{"formula": "amorphous C₀.₈₁H₀.₁₉ (mass density 2.819 g cm⁻³)", "xc": "r²SCAN+rVV10", "remark": "a learned potential made the glass; the glass is under strong stress; this method failed its lab check; its conductivities tend to be low", "Allen-Feldman thermal conductivity (100 K) [W/(m K)]": 0.437, "Allen-Feldman thermal conductivity (150 K) [W/(m K)]": 0.840, "Allen-Feldman thermal conductivity (200 K) [W/(m K)]": 1.25, "Allen-Feldman thermal conductivity (250 K) [W/(m K)]": 1.63, "Allen-Feldman thermal conductivity (400 K) [W/(m K)]": 2.48, "Allen-Feldman thermal conductivity (500 K) [W/(m K)]": 2.82}
{"formula": "amorphous Hf64Sr36 oxide", "xc": "r²SCAN+rVV10", "remark": "a learned potential made the glass", "electronic dielectric constant": 3.77, "static dielectric constant": 17.1}